formula & space group & system & functional & remark & result \\
\hline
orthorhombic Ni$_{3}$Cu$_{2}$Ga(100) surface & Cmmm & 11.0 Å thick film & HSE & doubtful: it includes the strain energy of another functional's geometry & surface energy 1.75 J m⁻² \\
orthorhombic V$_{3}$Cr$_{3}$Mn$_{2}$ & Pmmm & substitutional Ni on the Cr site (next to 2 Cr and 6 V), 1 of 12 replaced & GGA-PBEsol & - & energy of substitution 0.45 eV \\
monoclinic Mg$_{4}$Au$_{3}$Ge & C2/m & - & DFT-LDA & - & N(E) within ~0.4 eV of E$_{F}$ 0.280 states/eV per atom \\
monoclinic ordered Hf$_{0.5}$Ti$_{0.5}$S$_{2}$ & C2/m & 2D sheet, 4-layer stack & DFT-LDA & - & electron affinity 5.95 eV \\
monoclinic CaBiS$_{2}$Br & C2/m & substitutional O on the S site (4-fold site), 1 of 12 replaced & HSE & - & theoretical widest band gap in the vicinity of the Fermi level 2.653 eV; theoretical E$_{gap}$ (HOMO-LUMO) 2.653 eV \\
triclinic Co$_{2}$NiRu$_{5}$Ge$_{2}$Si$_{6}$ & P1 & - & HSE & doubtful: it includes the strain energy of another functional's geometry & excess enthalpy over a mechanical mixture of R3 CoNi$_{3}$GeSi$_{3}$ and R3 CoRu$_{3}$GeSi$_{3}$ 28.09 meV per atom \\
monoclinic SbTe$_{5}$ & P2/m & neutral Te-site vacancy (next to 6 Te), 48-atom host supercell, Sb-rich regime & MS0 & doubtful: it includes the strain energy of another functional's geometry & energy of formation 0.91 eV \\
monoclinic LaInO$_{3}$ (lanthanum indate) & P2$_{1}$/m & (010)-oriented surface, 6.1 Å thick film & HSE & - & valence band maximum below the vacuum level 6.03 eV \\
trigonal KCaBiI$_{6}$(11$\bar{2}$0) surface & P312 & 7.9 Å thick film & r²SCAN & - & electron affinity 4.08 eV \\
trigonal WMoCr & P3m1 & - & optB88-vdW & - & N(E) within ~0.4 eV of E$_{F}$ 0.619 states/eV per atom \\
rhombohedral BaNi$_{3}$(11$\bar{2}$0) surface & R$\bar{3}$m & 4.1 Å thick film & GGA-PBEsol & - & surface energy 1.41 J m⁻² \\
PtSiS & - & (100) thin film, roughly 9 Å in thickness, outermost S sites occupied by Se & r²SCAN & - & theoretical minimum direct energy gap 0.449 eV \\